First-principles data

Formula  Symmetry  Case  Functional  Binding energy (positive if bound) for (B_Ga-Be_Ga)⁰ from B_Ga⁰ + Be_Ga⁰ [eV]  Binding energy (positive if bound) for (B_Ga-Be_Ga)⁻¹ from B_Ga⁰ + Be_Ga⁻¹ [eV]
wurtzite GaN  P6₃mc, #186  complex of B replacing Ga and Be replacing Ga  HSE  0.47  -0.06